Computed values

Task: estimate the MACE-MPA-0 (machine-learned potential) result for the (0001) face of MoSnSi in P3₂12 (d_slab = 7.0 Å).
Answer: surface energy 0.91 J/m²

Task: estimate the MACE-MPA-0 (machine-learned potential) result for the (100) face of Ti₂Mo₅ in C2/m (d_slab = 9.8 Å).
Answer: surface energy 2.62 J/m²